Computed values

- InGaO3 (Cm): PBEsol (remark: doubtful) hole mass (harmonic mean over directions) 3.106 m_e
- HfO6Pb2Sn (R3m, rhombohedral): PBEsol hole mass (harmonic mean over directions) 0.877 m_e
- HfSi6C7 (R3m): GFN1-xTB (tight binding) (remark: doubtful) hole mass (harmonic mean over directions) 3.375 m_e
- GeS, two-dimensional crystal: PBE (remark: doubtful) hole mass (harmonic mean over directions) 0.808 m_e